Simulation summary

Within PBEsol+DMFT, RhNi4 (I4/m) is found to have a largest paramagnetic-state d-shell local moment at long times of 0.275 μ_B, a maximum instantaneous local moment of a d shell of 1.235 μ_B and a quasiparticle mass renormalisation of 1.901.
In experiments on undoped Cu2ZnSiTe4 (stannite, I-42m), the band gap is 1.47 eV (300 K, direct). Within vdW-DF2, Pb substituting for Si in stannite Cu2ZnSiTe4 (I-42m) (1 in 5) is found to have a theoretical largest gap near E_F of 0.322 eV and a theoretical HOMO-LUMO energy gap ΔE_HL of 0.000 eV.
Within HSE06 hybrid DFT, a Sn-for-Pt substitution in L1₁-ordered CuPt (Sn doping level: 6.25%) is found to have a D(E) averaged from about 0.4 eV below to about 0.4 eV above E_F of 0.353 states/eV per atom.
AuIr2La3Mg3 (P31m) was studied in vdW-DF-cx, where its D(E) averaged from about 0.4 eV below to about 0.4 eV above E_F equals 0.649 states/eV per atom.
Within PET-OMAD-S (machine-learned potential), the (10-10) facet of Y3PBi2 (P-3m1) (14.6 Å thick film) is found to have a γ_surf of 1.18 J/m2.
VNbY2Se8 (I-4) was studied in revTPSS (remark: doubtful: the cell and its end members may not have kept one structure), where its enthalpy of mixing ΔH_mix from the I41/a end members YVSe4 and YNbSe4 equals 2.843 meV/atom.
Within r2SCAN meta-GGA, the (100) facet of Sn2MgSb2 (Cmc2_1) (9.5 Å thick film) is found to have a γ_surf of 0.32 J/m2.
Within DFT-LDA, an I-for-Te substitution (site 1 of 4) in Ge4STe3 (Cm) (1 out of 12) is found to have a substitution energy of 0.21 eV.
Within MS0, PbIn9Zr4Mg2 (Cm) (dopant pair: middle) (remark: doubtful: it includes the strain energy of another functional's geometry) is found to have a pair interaction energy E_int (negative values indicate attraction) of -0.074 eV.
Within DFT (PBEsol), the neutral Ca vacancy in AuCaAs (P31m) (27-atom supercell) is found to have a D(E) averaged from about 0.4 eV below to about 0.4 eV above E_F of 0.272 states/eV per atom.
Within r2SCAN meta-GGA, a neutral Cd-on-Pb antisite (next to 5 S and 1 Te) in Pb2Cd2S3Te (P1) (32-atom cell, from the pure elements) is found to have a defect formation enthalpy ΔH_f of 0.00 eV.
Neutral antisite Se on the S sublattice (site 3 of 3) in Zn4HgS3Se2 (Imm2) (30-atom supercell) was studied in PBE0-1/3+SOC, where its theoretical largest gap near E_F equals 3.175 eV and its theoretical HOMO-LUMO energy gap ΔE_HL equals 3.175 eV.
Co6Al7Ga (Pm) was studied in N12, where its D(E) averaged from about 0.4 eV below to about 0.4 eV above E_F equals 0.690 states/eV per atom.
Within r2SCAN meta-GGA, the (110) facet of Pt4CoV5 (P4/mmm) (5.6 Å thick film) is found to have a work function Φ of 4.74 eV.
An isolated sheet of Pt2Nb2Se3STe4 was studied in WC (remark: doubtful: it includes the strain energy of another functional's geometry), where its E_mix (reference: NbPtSe2Te2 and NbPtS2Te2 sheets of the same type) equals 1.445 meV/atom.
A neutral As vacancy in AlB2P2As (Cmc21) (72-atom cell) was studied in HSE06 hybrid DFT, where its theoretical HOMO-LUMO energy gap ΔE_HL equals 0.000 eV.